First-principles data

MACE-MPA-0 (machine-learned potential) run on hexagonal CoNiAg2 (P-6m2, #187) finished: cell volume per atom = 14.7 Å³ per atom